Computed values

With DFT (r2SCAN), we obtain for MnTeO₃F (P2₁/c) a highest spin moment of any atom of 3.760 Bohr magnetons.
Calculations on BaFe₂PbO₆ (P4/mmm) with DFT (r2SCAN) yield a highest spin moment of any atom of 3.322 Bohr magnetons.
Calculations on Pt2Pd4GeSi2 (Amm2) with DFT-PBE yield a DOS within ~0.2 eV of E_F of 0.216 states/eV per atom.
Calculations on Ir₃VO₈ (Cmmm) with DFT-PBE (remark: doubtful) yield a highest spin moment of any atom of 0.788 Bohr magnetons.
Calculations on a nanosheet of MnBi₂Te₄ with SCAN yield an ionisation energy of 4.83 eV.
Calculations on ordered InP₀.₂₅As₀.₇₅ (Fmm2) with optB88-vdW yield a calculated bandgap energy of 0.00 eV.
Calculations on Al4SbP3 (P-43m) with AM05 (remark: without LO-TO splitting) yield an ω_max(Γ) of 403 1/cm.
Calculations on ZnCdSe2 (P3m1) (+2.4% biaxial strain in the (0001) plane) with DFT-PBE yield an ε_zz (z normal to the (0001) plane) of -1.604 %.
With PET-MAD-S 1.6 (machine-learned potential), we obtain for B₂NSb (R3m) an average volume per atom of 12.4 Å3/atom.
Calculations on VS₂ (P-3m1) with PBE+D3(BJ) yield an E_form of -0.98 eV atom⁻¹.
Calculations on InNbO2Te2 (P21) (-1% uniaxial strain along [001]) with DFT-PBEsol yield a lattice parameter a of 6.421 Å, a length of lattice vector b of 6.099 Å, a c of 6.357 Å, a mass per unit volume of 6.706 g/cm³, an avg. NN distance r_NN of 2.269 Å and a shortest O nearest-neighbour distance of 1.826 Å.
With DFT-PBE, we obtain for MgNi₃O₄ (R-3m) a highest spin moment of any atom of 1.355 Bohr magnetons.